Relaxed structures from a DFT study of these cases:
- N on Si's site with added H near the interface of SiO2 on Si(001) (model 2)
- N on Si's site near the interface of SiO2 on Si(001) (model 2)

They can include metastable forms and reference structures, such as a clean host or a free molecule. Learned potentials proposed many of the starting structures, and made any amorphous part.

A periodic cell (H7NO84Si166, charge -1, net moment 1 μB), relaxed in r2SCAN:
258
Lattice="12.1738 0 0 0 12.1738 0 0.0833 -0.0539 29.9199" pbc="T T T"
H 12.112 8.157 0.07
Si 9.062 6.946 0.228
Si 7.021 10.74 0.548
Si 4.074 5.229 0.636
O 7.839 7.922 0.682
Si 0.919 0.397 0.83
O 8.598 5.565 0.942
O 3.797 6.77 1.049
H 3.513 1.216 1.117
Si 10.062 2.998 1.138
Si 11.154 7.743 1.11
Si 4.896 1.751 1.215
Si 0.021 4.093 1.233
O 2.028 11.408 1.154
Si 10.895 11.63 1.265
O 2.965 9.078 1.893
Si 7.3 8.834 1.95
Si 6.136 0.046 2.214
Si 8.718 4.578 2.244
Si 1.119 2.32 2.311
Si 4.715 3.75 2.357
Si 3.514 7.622 2.411
Si 9.91 1.126 2.507
Si 12.039 6.053 2.483
Si 10.98 9.643 2.476
Si 2.499 10.545 2.461
Si 6.716 4.248 3.534
Si 5.569 7.969 3.498
Si 7.914 0.637 3.65
Si 9.018 9.165 3.63
Si 4.346 11.473 3.617
Si 2.949 2.983 3.683
Si 1.782 6.652 3.717
Si 10.257 5.432 3.835
Si 0.624 10.201 3.838
Si 11.639 1.784 3.893
Si 6.108 6.096 4.896
Si 3.666 1.137 4.98
Si 7.287 2.452 4.999
Si 4.927 9.68 5.013
Si 8.476 10.964 5.029
Si 2.373 4.808 5.058
Si 9.618 7.321 5.051
Si 0.04 12.078 5.145
Si 10.949 3.623 5.172
Si 1.207 8.404 5.175
Si 4.274 5.44 6.313
Si 1.889 0.528 6.429
Si 5.473 1.79 6.363
Si 9.087 3 6.441
Si 7.834 6.666 6.407
Si 11.484 7.847 6.43
Si 3.095 9.056 6.402
Si 6.691 10.315 6.413
Si 10.324 11.502 6.414
Si 0.598 4.233 6.491
Si 4.866 3.621 7.726
Si 3.662 7.229 7.747
Si 6.079 12.136 7.749
Si 9.716 1.151 7.772
Si 1.238 2.363 7.777
Si 8.475 4.842 7.778
Si 12.119 6.05 7.819
Si 7.263 8.483 7.78
Si 10.922 9.677 7.781
Si 2.479 10.874 7.776
Si 7.904 0.522 9.127
Si 11.569 1.739 9.115
Si 3.056 2.993 9.126
Si 6.666 4.211 9.143
Si 1.813 6.659 9.117
Si 5.444 7.863 9.138
Si 9.101 9.06 9.134
Si 0.616 10.262 9.099
Si 4.282 11.511 9.137
Si 10.296 5.433 9.164
Si 3.652 1.148 10.493
Si 7.278 2.341 10.466
Si 10.934 3.571 10.457
Si 2.434 4.832 10.466
Si 6.073 6.06 10.502
Si 9.714 7.275 10.532
Si 1.207 8.464 10.508
Si 4.842 9.682 10.512
Si 8.5 10.867 10.504
Si 12.172 12.063 10.465
Si 1.822 0.473 11.829
Si 9.115 2.921 11.801
Si 0.592 4.212 11.786
Si 10.359 11.436 11.839
Si 5.477 1.732 11.863
Si 4.251 5.441 11.852
Si 7.882 6.692 11.883
Si 11.548 7.89 11.895
Si 3.016 9.076 11.885
Si 6.671 10.264 11.865
Si 1.207 2.347 13.065
Si 8.501 4.783 13.09
Si 9.726 1.077 13.155
Si 4.897 3.6 13.171
Si 12.166 6.025 13.173
Si 3.677 7.265 13.241
Si 6.018 12.046 13.237
Si 7.301 8.521 13.316
Si 10.96 9.698 13.343
Si 2.365 10.844 13.306
Si 11.585 1.74 14.429
Si 3.04 2.89 14.393
Si 10.281 5.402 14.446
Si 7.9 0.439 14.508
Si 6.751 4.187 14.519
Si 1.808 6.673 14.523
Si 4.218 11.346 14.648
Si 5.477 7.864 14.674
Si 9.124 9.146 14.735
Si 0.565 10.336 14.809
Si 10.859 3.523 15.725
Si 2.394 4.725 15.662
Si 3.609 1.088 15.81
Si 7.386 2.31 15.767
Si 9.451 7.093 15.869
Si 6.446 6.083 15.952
Si 12.171 0.181 16.076
Si 1.063 8.342 16.061
Si 8.504 11.015 16.148
Si 4.797 9.575 16.179
O 7.957 6.595 16.427
Si 0.463 4.336 16.926
Si 5.478 1.839 16.977
Si 9.254 2.594 17.139
N 5.374 5.687 17.168
Si 11.419 7.219 17.234
Si 10.092 0.313 17.272
O 4.972 3.307 17.346
Si 4.037 4.624 17.313
Si 1.869 0.993 17.376
O 12.121 5.782 17.502
Si 2.978 8.567 17.492
Si 6.682 10.21 17.51
O 3.545 7.125 18.063
H 2.212 12.039 18.274
O 5.806 1.114 18.394
Si 1.691 3.21 18.506
O 8.98 3.491 18.496
O 3.028 4.182 18.577
O 11.128 7.688 18.756
O 2.529 9.336 18.875
O 10.255 10.087 18.928
Si 5.959 11.815 19.041
O 5.887 7.632 19.208
Si 7.076 8.697 19.34
Si 4.502 6.845 19.448
O 8.59 8.076 19.352
Si 10.588 11.61 19.373
Si 10.094 8.615 19.562
H 4.66 5.443 19.746
O 4.531 11.417 19.704
O 12.145 11.799 19.84
O 1.149 3.128 20.032
Si 9.138 3.254 20.112
O 7.059 11.86 20.226
O 10.72 2.906 20.276
O 8.262 1.943 20.428
Si 2.54 8.775 20.421
O 3.561 7.544 20.581
H 6.897 9.425 20.607
O 9.676 11.944 20.674
O 1.039 8.388 20.834
O 2.37 0.236 20.865
Si 8.24 0.454 21.01
Si 12.112 2.891 21.077
O 8.684 4.41 21.106
O 10.579 8.692 21.097
Si 3.654 11.426 21.058
Si 0.788 0.067 21.185
O 3.081 9.955 21.368
O 6.438 5.801 21.704
O 0.181 1.444 21.751
Si 11.931 8.093 21.762
O 11.707 6.508 21.856
Si 7.46 4.777 22.214
O 12.104 3.96 22.261
O 0.639 11.114 22.309
O 4.604 11.833 22.286
H 8.02 0.377 22.455
O 6.859 3.268 22.684
Si 11.983 5.389 22.971
O 12.123 8.782 23.219
O 8.298 5.176 23.618
Si 12.203 10.36 23.58
O 1.195 5.777 23.693
Si 4.642 0.107 23.833
O 5.04 1.655 23.828
O 10.723 10.957 23.824
Si 6.269 2.681 24.046
O 10.866 5.407 24.116
O 3.175 12.009 24.473
Si 9.464 4.823 24.641
O 5.718 11.456 24.697
O 9.669 3.213 24.828
O 8.23 10.756 24.813
O 7.412 1.871 24.896
O 5.623 6.452 24.927
O 0.989 10.577 24.872
O 5.65 3.843 24.988
O 3.299 5.186 24.971
O 6.383 8.948 24.979
Si 9.751 11.185 25.088
Si 1.717 5.383 25.153
O 9.733 0.598 25.407
Si 4.829 5.141 25.413
Si 6.76 10.458 25.385
Si 8.897 1.983 25.521
Si 2.417 11.03 25.502
O 1.058 3.951 25.584
Si 6.084 7.657 25.879
O 3.328 9.74 25.865
O 9.237 5.488 26.116
O 1.343 6.587 26.191
O 10.337 10.171 26.21
O 2.904 2.381 26.73
O 7.396 7.277 26.746
O 0.464 1.541 26.814
Si 1.378 2.904 26.782
O 4.889 7.954 26.935
O 2.172 11.745 26.93
O 4.785 5.157 27.046
O 6.71 10.567 27.024
O 8.77 2.31 27.102
H 3.655 2.821 27.141
Si 8.301 6.057 27.288
Si 3.745 9.026 27.267
O 12.04 8.492 27.481
Si 1.122 7.424 27.562
Si 11.147 9.863 27.562
Si 0.912 0.228 27.684
O 7.336 4.854 27.808
O 2.444 8.308 27.907
O 12.016 11.202 27.865
O 5.478 2.938 28.075
O 1.035 3.717 28.127
Si 5.793 4.536 28.125
O 5.514 0.313 28.282
O 4.412 10.086 28.315
Si 5.833 10.886 28.37
O 9.271 0.156 28.51
O 9.171 6.621 28.545
Si 8.875 1.73 28.58
O 0.938 6.297 28.736
O 10.013 9.781 28.75
Si 5.872 1.696 29.047
O 1.25 0.748 29.188
Si 1.281 4.789 29.284
O 7.46 1.818 29.359
O 9.896 2.623 29.456
O 5.453 5.146 29.581
Si 9.391 11.081 29.574
O 2.859 4.675 29.718

A periodic cell (H7NO84Si166, charge -1, net moment 1 μB), relaxed in r2SCAN:
258
Lattice="12.1738 0 0 0 12.1738 0 0.0833 -0.0539 29.9199" pbc="T T T"
H 12.104 8.188 0.058
Si 9.044 6.938 0.201
Si 7.013 10.748 0.555
Si 4.106 5.266 0.67
O 7.845 7.938 0.664
Si 0.931 0.413 0.832
O 8.583 5.568 0.93
H 3.514 1.245 1.144
Si 10.048 3.015 1.092
O 3.91 6.821 1.069
Si 11.148 7.751 1.091
O 2.046 11.428 1.148
Si 4.904 1.764 1.234
Si 0.012 4.093 1.225
Si 10.906 11.646 1.268
O 3.002 9.112 1.887
Si 7.321 8.844 1.956
Si 6.146 0.059 2.23
Si 8.737 4.598 2.25
Si 1.139 2.34 2.309
Si 4.745 3.773 2.371
Si 3.559 7.665 2.428
Si 9.925 1.159 2.489
Si 12.058 6.071 2.466
Si 10.993 9.655 2.471
Si 2.518 10.572 2.465
Si 6.746 4.278 3.55
Si 5.6 8.013 3.529
Si 7.938 0.662 3.648
Si 9.037 9.188 3.636
Si 4.356 11.506 3.634
Si 2.97 3.014 3.69
Si 1.808 6.684 3.709
Si 10.281 5.468 3.834
Si 0.641 10.225 3.837
Si 11.652 1.821 3.889
Si 6.143 6.134 4.91
Si 3.696 1.176 4.992
Si 7.323 2.481 5.003
Si 4.955 9.727 5.038
Si 8.509 10.996 5.036
Si 2.411 4.849 5.062
Si 9.665 7.358 5.07
Si 0.064 12.113 5.147
Si 10.982 3.665 5.177
Si 1.24 8.439 5.184
Si 4.31 5.49 6.328
Si 1.916 0.57 6.437
Si 5.509 1.833 6.375
Si 9.126 3.031 6.45
Si 7.877 6.705 6.423
Si 3.122 9.106 6.427
Si 6.724 10.369 6.43
Si 10.356 11.54 6.431
Si 0.637 4.277 6.502
Si 11.529 7.897 6.467
Si 4.911 3.668 7.739
Si 6.121 0.018 7.776
Si 9.754 1.191 7.792
Si 1.279 2.406 7.791
Si 8.525 4.875 7.787
Si 12.179 6.098 7.841
Si 3.709 7.283 7.772
Si 7.31 8.538 7.79
Si 10.98 9.743 7.822
Si 2.512 10.933 7.808
Si 11.613 1.774 9.131
Si 3.104 3.041 9.139
Si 7.941 0.581 9.162
Si 6.715 4.251 9.158
Si 10.35 5.468 9.168
Si 1.871 6.723 9.151
Si 5.5 7.924 9.162
Si 9.14 9.131 9.152
Si 0.666 10.351 9.169
Si 4.324 11.575 9.167
Si 3.702 1.217 10.535
Si 7.308 2.394 10.516
Si 10.98 3.599 10.463
Si 2.499 4.883 10.479
Si 6.143 6.107 10.509
Si 9.767 7.326 10.51
Si 4.913 9.755 10.538
Si 8.552 10.939 10.546
Si 0.062 -0.011 10.566
Si 1.281 8.54 10.551
Si 9.165 2.973 11.826
Si 0.646 4.241 11.773
Si 1.905 0.601 11.944
Si 5.505 1.794 11.938
Si 4.327 5.489 11.858
Si 7.964 6.74 11.885
Si 11.584 7.953 11.875
Si 3.105 9.164 11.932
Si 6.731 10.343 11.922
Si 10.395 11.522 11.91
Si 8.59 4.841 13.108
Si 12.178 6.055 13.094
Si 9.743 1.167 13.24
Si 1.315 2.51 13.206
Si 4.956 3.687 13.246
Si 3.784 7.318 13.233
Si 7.396 8.564 13.311
Si 11.012 9.734 13.347
Si 6.05 12.11 13.331
Si 2.465 10.94 13.382
Si 1.823 6.719 14.362
Si 11.645 1.82 14.472
Si 6.841 4.287 14.543
Si 10.378 5.442 14.47
Si 7.891 0.562 14.633
Si 3.127 3.167 14.621
Si 5.62 7.864 14.675
Si 9.194 9.192 14.761
Si 0.627 10.344 14.788
Si 4.278 11.439 14.821
Si 11.035 3.619 15.812
Si 3.643 1.275 15.946
Si 7.413 2.48 15.909
Si 2.51 5.132 15.89
Si 9.588 7.14 15.892
Si 1.164 8.305 15.941
Si 12.165 0.144 16.021
Si 6.615 6.14 15.992
Si 4.882 9.466 16.23
Si 8.511 11.052 16.179
O 8.124 6.62 16.519
N 3.577 6.133 16.966
Si 5.432 2.223 17.127
Si 0.638 4.455 17.087
Si 10.121 0.347 17.249
Si 9.396 2.662 17.204
Si 11.581 7.259 17.19
Si 3.171 7.889 17.19
Si 1.792 0.875 17.356
O 4.895 3.741 17.575
Si 5.031 5.396 17.615
Si 6.72 10.228 17.601
O 12.135 5.82 17.745
H 2.16 11.888 18.208
O 5.755 1.311 18.453
Si 1.416 2.875 18.625
O 11.437 8.102 18.569
O 9.262 3.446 18.673
O 2.949 8.141 18.795
H 3.585 3.408 19.001
Si 5.874 11.951 18.992
O 10.01 10.215 19.077
O 5.197 5.657 19.215
O 8.864 7.968 19.34
Si 10.47 11.73 19.395
O 2.753 3.285 19.476
Si 10.303 8.703 19.516
Si 7.466 8.847 19.497
O 4.412 11.528 19.549
O 0.253 2.755 19.76
O 12.009 11.771 19.931
O 6.272 7.862 19.974
Si 8.931 3.272 20.249
O 6.86 11.931 20.283
O 7.875 2.075 20.419
Si 2.857 8.215 20.409
Si 5.398 6.615 20.505
O 9.522 0.055 20.619
H 7.723 9.739 20.64
O 2.272 0.055 20.859
O 8.246 4.564 20.946
O 1.369 7.896 20.943
O 3.174 9.705 20.922
Si 3.576 11.258 20.898
Si 8.037 0.58 21.002
O 3.956 7.172 21.009
O 10.943 8.737 20.992
O 10.239 2.882 21.112
Si 11.837 2.725 21.253
Si 0.707 12.133 21.253
O 6.128 5.827 21.728
Si 12.134 7.928 21.732
O 11.61 6.404 21.794
O 0.13 1.321 21.909
O 0.151 3.9 22.229
Si 7.256 4.767 22.225
O 4.471 11.544 22.211
O 0.63 10.959 22.333
H 7.889 0.495 22.458
O 6.584 3.354 22.687
Si 11.931 5.298 22.915
O 0.065 8.621 23.206
O 8.104 5.264 23.529
O 4.932 1.505 23.613
Si 12.177 10.196 23.593
O 1.03 5.83 23.733
Si 4.545 12.117 23.714
O 10.668 10.752 23.802
O 10.694 5.241 23.932
Si 6.038 2.599 24.02
O 3.096 11.904 24.408
Si 9.291 4.799 24.551
O 5.66 11.371 24.602
O 9.382 3.184 24.681
O 8.155 10.609 24.756
O 7.208 1.829 24.853
O 5.562 6.327 24.939
O 6.258 8.856 24.949
O 0.915 10.485 24.907
O 5.351 3.716 24.951
O 3.156 5.262 24.98
Si 9.663 11.1 25.023
O 9.569 0.544 25.202
Si 1.573 5.433 25.184
Si 6.674 10.369 25.338
Si 8.726 1.914 25.431
Si 4.664 5.075 25.446
Si 2.346 10.985 25.5
O 0.905 4.003 25.611
Si 5.978 7.577 25.877
O 3.272 9.718 25.894
O 9.114 5.485 26.012
O 1.224 6.648 26.199
O 10.249 10.207 26.235
O 2.883 2.502 26.462
O 7.301 7.242 26.741
O 0.422 1.579 26.833
Si 1.351 2.931 26.752
O 4.771 7.872 26.912
O 2.124 11.785 26.884
O 8.726 2.23 27.013
O 6.629 10.527 26.967
H 3.583 2.575 27.119
O 4.677 5.1 27.063
Si 8.217 6.016 27.257
Si 3.683 8.992 27.293
O 11.966 8.518 27.493
Si 1.037 7.446 27.598
Si 11.084 9.895 27.574
Si 0.873 0.249 27.68
O 7.253 4.784 27.712
O 11.976 11.225 27.841
O 2.369 8.315 27.943
O 5.387 2.885 28.063
O 1.182 3.703 28.144
Si 5.719 4.479 28.116
O 5.475 0.276 28.271
O 4.399 10.03 28.323
Si 5.813 10.85 28.365
O 9.262 0.163 28.502
Si 8.847 1.73 28.534
O 9.099 6.564 28.507
O 0.869 6.279 28.727
O 9.973 9.801 28.77
Si 5.831 1.66 29.047
O 1.256 0.746 29.174
O 7.425 1.826 29.288
Si 1.29 4.798 29.308
O 9.847 2.662 29.395
O 5.453 5.123 29.564
Si 9.371 11.11 29.603
O 2.854 4.775 29.779

A periodic cell (H7NO84Si166), relaxed in r2SCAN:
258
Lattice="12.1738 0 0 0 12.1738 0 0.0833 -0.0539 29.9199" pbc="T T T"
H 12.099 8.177 0.061
Si 9.043 6.954 0.218
Si 7.011 10.755 0.549
Si 4.086 5.249 0.666
O 7.828 7.94 0.668
Si 0.921 0.412 0.822
O 8.578 5.582 0.944
H 3.519 1.23 1.115
Si 10.049 3.008 1.096
O 3.844 6.8 1.059
Si 11.142 7.752 1.098
O 2.03 11.423 1.147
Si 4.903 1.764 1.218
Si 0.011 4.096 1.221
Si 10.893 11.644 1.254
Si 7.297 8.846 1.947
O 2.969 9.096 1.89
Si 6.134 0.057 2.219
Si 8.716 4.583 2.235
Si 1.119 2.333 2.304
Si 4.721 3.758 2.37
Si 3.523 7.646 2.417
Si 9.908 1.146 2.485
Si 12.035 6.062 2.469
Si 10.974 9.655 2.465
Si 2.498 10.561 2.456
Si 6.723 4.258 3.539
Si 5.573 7.99 3.509
Si 7.919 0.65 3.643
Si 9.017 9.177 3.624
Si 4.341 11.488 3.618
Si 2.946 2.994 3.683
Si 1.781 6.664 3.705
Si 10.257 5.439 3.826
Si 0.62 10.212 3.828
Si 11.634 1.799 3.88
Si 6.114 6.111 4.897
Si 3.665 1.15 4.982
Si 7.294 2.461 4.999
Si 9.62 7.33 5.043
Si 4.928 9.702 5.019
Si 8.48 10.979 5.024
Si 2.377 4.824 5.053
Si 0.037 12.092 5.134
Si 10.955 3.635 5.167
Si 1.206 8.417 5.166
Si 4.279 5.455 6.309
Si 1.884 0.54 6.424
Si 5.478 1.802 6.36
Si 9.096 3.009 6.439
Si 7.841 6.68 6.406
Si 11.486 7.858 6.425
Si 3.093 9.072 6.401
Si 6.697 10.335 6.413
Si 10.327 11.515 6.409
Si 0.605 4.246 6.487
Si 4.872 3.633 7.72
Si 3.667 7.247 7.742
Si 9.724 1.162 7.774
Si 1.239 2.376 7.776
Si 8.484 4.852 7.773
Si 12.129 6.063 7.814
Si 7.271 8.502 7.776
Si 10.928 9.693 7.776
Si 2.474 10.892 7.778
Si 6.083 12.154 7.753
Si 7.911 0.534 9.131
Si 11.573 1.747 9.121
Si 3.064 3.001 9.117
Si 6.676 4.215 9.136
Si 1.823 6.677 9.114
Si 5.454 7.881 9.132
Si 9.109 9.08 9.13
Si 0.615 10.28 9.105
Si 4.284 11.526 9.136
Si 10.306 5.441 9.156
Si 2.442 4.841 10.45
Si 3.653 1.162 10.497
Si 7.277 2.349 10.477
Si 10.935 3.584 10.463
Si 6.088 6.071 10.484
Si 9.741 7.293 10.512
Si 1.226 8.487 10.512
Si 4.851 9.7 10.511
Si 8.511 10.884 10.512
Si 12.174 12.079 10.483
Si 1.833 0.48 11.843
Si 9.114 2.918 11.815
Si 0.604 4.217 11.772
Si 4.267 5.444 11.823
Si 7.908 6.707 11.848
Si 5.479 1.722 11.875
Si 11.566 7.907 11.885
Si 3.037 9.1 11.896
Si 6.675 10.287 11.869
Si 10.358 11.462 11.864
Si 1.205 2.359 13.065
Si 8.533 4.822 13.081
Si 12.2 6.04 13.148
Si 9.704 1.094 13.206
Si 4.889 3.61 13.164
Si 3.701 7.257 13.216
Si 7.358 8.533 13.285
Si 11.004 9.719 13.338
Si 2.405 10.87 13.341
Si 6.009 12.042 13.28
Si 11.587 1.757 14.445
Si 3.035 2.892 14.393
Si 10.326 5.414 14.427
Si 6.772 4.173 14.47
Si 1.845 6.65 14.5
Si 7.855 0.468 14.575
Si 5.526 7.872 14.603
Si 9.162 9.18 14.708
Si 4.246 11.328 14.747
Si 0.606 10.35 14.826
Si 10.856 3.544 15.74
Si 2.428 4.716 15.669
Si 3.606 1.133 15.845
Si 7.324 2.37 15.837
Si 9.543 7.138 15.824
Si 6.557 6.116 15.93
Si 1.165 8.344 16.03
Si 12.192 0.2 16.087
Si 4.844 9.442 16.227
Si 8.505 11.003 16.168
O 8.057 6.624 16.396
Si 0.472 4.366 16.909
Si 5.376 2.031 17.076
Si 9.246 2.606 17.149
N 5.489 5.658 17.069
Si 11.524 7.273 17.149
Si 10.096 0.33 17.255
Si 1.867 1.045 17.408
Si 3.937 4.972 17.439
O 4.834 3.469 17.497
O 12.107 5.803 17.497
Si 3.095 8.187 17.489
Si 6.731 10.094 17.555
O 3.392 6.625 17.746
H 2.225 12.075 18.286
O 5.765 1.097 18.361
Si 1.668 3.288 18.533
O 8.986 3.437 18.562
O 11.345 7.904 18.627
O 2.938 4.306 18.684
O 2.924 8.813 18.991
O 10.139 10.174 19.004
Si 5.968 11.79 18.991
Si 7.298 8.6 19.418
Si 10.573 11.685 19.38
O 6.262 7.361 19.537
O 8.83 8.006 19.468
Si 10.3 8.676 19.555
O 4.569 11.348 19.682
H 4.983 5.191 19.833
O 12.142 11.783 19.826
O 1.007 3.146 20.014
O 7.102 11.87 20.146
Si 9.042 3.266 20.177
O 10.587 2.966 20.538
Si 5.38 6.412 20.521
O 8.126 2.018 20.603
Si 2.94 8.395 20.566
H 7.126 9.427 20.633
O 9.7 12.116 20.681
O 2.392 0.039 20.864
O 4.04 7.256 20.943
Si 8.204 0.469 21.025
O 8.421 4.514 21.014
O 1.444 7.975 21.011
O 10.988 8.764 21.006
Si 3.709 11.274 21.044
Si 12.079 2.861 21.148
Si 0.803 -0.009 21.174
O 3.306 9.749 21.369
O 0.229 1.391 21.735
O 6.312 5.931 21.794
O 11.685 6.444 21.824
Si 12.189 7.977 21.76
Si 7.381 4.795 22.251
O 0.622 11.034 22.29
O 4.634 11.764 22.269
O 12.167 3.894 22.369
H 7.949 0.275 22.454
O 6.629 3.414 22.694
Si 11.961 5.361 22.977
O 0.102 8.688 23.224
O 8.211 5.265 23.574
Si 12.207 10.272 23.567
O 1.129 5.829 23.726
Si 4.617 0.065 23.805
O 4.97 1.634 23.775
O 10.693 10.805 23.788
Si 6.142 2.689 24.063
O 10.776 5.419 24.057
O 3.147 11.964 24.426
Si 9.391 4.852 24.613
O 9.553 3.238 24.725
O 5.705 11.469 24.707
O 7.349 1.896 24.814
O 8.199 10.699 24.798
O 5.58 6.419 24.944
O 0.947 10.577 24.877
O 5.538 3.818 25.038
O 3.232 5.222 24.988
O 6.315 8.932 24.974
Si 9.723 11.149 25.033
O 9.68 0.592 25.235
Si 1.65 5.422 25.183
Si 8.847 1.969 25.434
Si 6.727 10.438 25.386
Si 4.744 5.138 25.472
Si 2.38 11.03 25.492
O 0.964 3.998 25.599
Si 6.02 7.649 25.892
O 3.284 9.744 25.882
O 9.151 5.501 26.078
O 1.298 6.631 26.21
O 10.31 10.223 26.222
O 2.902 2.487 26.549
O 0.438 1.576 26.823
Si 1.363 2.932 26.759
O 7.335 7.278 26.757
O 4.821 7.942 26.934
O 2.154 11.796 26.898
O 8.774 2.271 27.02
O 6.684 10.548 27.021
O 4.721 5.179 27.092
H 3.608 2.659 27.181
Si 8.239 6.052 27.288
Si 3.7 9.036 27.287
O 12.001 8.514 27.489
Si 1.082 7.45 27.591
Si 11.122 9.894 27.567
Si 0.895 0.254 27.678
O 7.284 4.827 27.772
O 2.4 8.336 27.942
O 12.009 11.222 27.864
O 5.404 2.931 28.073
O 1.119 3.715 28.137
Si 5.745 4.524 28.14
O 5.496 0.311 28.271
O 4.394 10.088 28.321
Si 5.817 10.884 28.375
O 9.258 0.167 28.49
Si 8.865 1.741 28.528
O 9.127 6.603 28.532
O 0.91 6.299 28.741
O 9.991 9.802 28.752
Si 5.852 1.696 29.038
O 1.26 0.764 29.178
O 7.445 1.855 29.287
Si 1.29 4.801 29.297
O 9.875 2.648 29.405
O 5.462 5.134 29.602
Si 9.374 11.105 29.574
O 2.859 4.72 29.757
